DFT results

At the HISS level, BiMnO3 (Pnma) shows a net spin moment of 0.80 μB per atom. Experimentally, BiMnO3 (phase not stated) has a saturation moment per atom of 0.72 μB (bulk, low temperature, per perovskite unit cell).